DFT results

formula; space group; functional; magnetization M [μB/atom]
AlTiS3; C2/m; r2SCAN+U+rVV10; 0.00
YBiOS2; P4/nmm; vdW-DF3-opt2; 0.00
Ca5GeP2; P212121; r2SCAN; 0.00
TaFe5C; P4/mmm; r2SCAN; 1.86
Mn2CuAl; P4/mmm; r2SCAN; 0.00
CoPd2HfO6; C2/m; r2SCAN+U; 0.00
Li2Zr2TaN5; C2; r2SCAN; 0.00
CdAlSiAs3; C2221; HSE06; 0.00
ZrTi2N4; C2/m; r2SCAN; 0.00
CdBeO2; P41212; r2SCAN; 0.00
Sc2AlN3; Cmc21; r2SCAN; 0.00
Bi3Th4PaO15; R3m; r2SCAN; 0.00
Tl2Sn2TaO5; Cmmm; r2SCAN; 0.00
CuAu2GeP2; Pc; r2SCAN+rVV10; 0.00
La5Rh3Se2; P-3m1; r2SCAN; 0.00
CuFe2O2F4; P42/mnm; r2SCAN+U; 0.00
Si2Se3; C2/m; r2SCAN+rVV10; 0.00
Re2TcO7; I-4m2; r2SCAN; 0.11
Ti6Fe4GeC6As; Pmm2; r2SCAN; 0.00
SnNb2O7; C2/c; r2SCAN; 0.00
SiB2O5; Pbam; r2SCAN; 0.00
AlAsO4; P3121; r2SCAN; 0.00
Tl6Se2S; R-3; HSE06+D3; 0.00
BaAgNiMn3F11; R3c; r2SCAN; 0.00